DFT results

- Co2 F3 (R$\bar{3}$c, no. 167): r²SCAN+U theoretical band gap 1.22 eV
- Al3 Sc8 Si7 Zr2 (Amm2, no. 38): GGA-PBE formation energy -0.72 eV/atom
- Al2 Ni2 O5 (C2/m, no. 12): r²SCAN+U largest atom-resolved magnetic moment 1.66 μB, μ_0M_s 0.00 T, energy advantage of parallel spin alignment over the best alternative arrangement -48 meV per magnetic atom
- Li5 Mn1 O3 (P2$_1$/m, no. 11): GGA-PBE formation energy -1.62 eV/atom
- Hf2ZrFe5 (R-3m): r²SCAN formation energy -0.18 eV/atom
- Li2SnN2 (P-3m1): HSE theoretical band gap 3.18 eV
- B2 S2 Se1 (Cm, no. 8): r²SCAN+rVV10 ρ$_{calc}$ 2.85 g/cc, atomization energy per atom 4.57 eV/atom
- SrAgSb (P63/mmc), no spin: r²SCAN modulus of rigidity (G) 30 GPa, modulus of elasticity 75 GPa
- F2 S1 Sn2 (Imm2, no. 44): rev-vdW-DF2 V/N 20.2 Å³/atom
- Ba2 Ca1 (P$\bar{3}$m1, no. 164): r²SCAN+rVV10 V/N 55.9 Å³/atom
- Cu1 S2 Y1 (R$\bar{3}$m, no. 166): HSE theoretical direct gap E$_g$^dir 2.79 eV
- Li1 O6 Re1 Ti1 (P312, no. 149): r²SCAN formation energy -2.27 eV/atom
- Al1 Sb1 Sr1 Te4 (Ama2, no. 40): the learned potential PET-MAD, at its own relaxed structure and not DFT's volume after relaxation with a machine learning potential 36.44 Å³/atom, ML-potential energy of formation for structures optimised with the same potential -0.800 eV/atom, energy relative to competing phases from a machine-learning potential at its own optimized geometries 70 meV/atom
- B3 Fe1 O6 (P6$_3$/m, no. 176): r²SCAN+U ρ$_{calc}$ 2.67 g/cc, formation energy ΔE$_{cp}$ relative to the most competing phases 60 meV/atom
- LaOS (Cmce): HSE magnetization M 0.00 Bohr magnetons per atom
- tiemannite (mercury(II) selenide): GGA-PBE magnetization M 0.00 Bohr magnetons per atom
- BeV2O6 (I4/mmm): PBEsol, harmonic minimum PBEsol ω$_{opt}$ at Γ (< 0 if imaginary) 10 cm^-1, GGA-PBEsol frequency of the top Gamma-point phonon excluding the LO shift 1067 cm^-1, lowest phonon frequency at cell-doubling q-points (PBEsol, negative if imaginary) 3 cm^-1, maximum phonon frequency (PBEsol) 1074 cm^-1
- Be3 Ga1 Sc2 (R$\bar{3}$m, no. 166): r²SCAN magnetization M 0.09 Bohr magnetons per atom
- O5 Pb2 W1 (Cc, no. 9): r²SCAN ρ$_{calc}$ 9.29 g/cc, atomization energy per atom 5.34 eV/atom
- CuCo$_2$O$_4$ (copper cobaltite) (Imma, no. 74): r²SCAN+rVV10 (remark: the magnetic order is undecided) magnetization M 0.00 Bohr magnetons per atom
- C1 Fe2 Sc2 Si2 (C2/m, no. 12): r²SCAN V/N 13.6 Å³/atom
- Al6 Mo1 V1 (P4/mmm, no. 123), nonmagnetic calculation: r²SCAN ρ$_{calc}$ 4.37 g/cc, atomization energy per atom 4.30 eV/atom, electronic density of states at the Fermi level N(E$_F$) 0.41 per eV per atom
- GeCH$_6$ (R3, no. 146): r²SCAN+D4 magnetization M 0.00 Bohr magnetons per atom
- ErPdGe (Imm2): GGA-PBE formation energy -0.97 eV/atom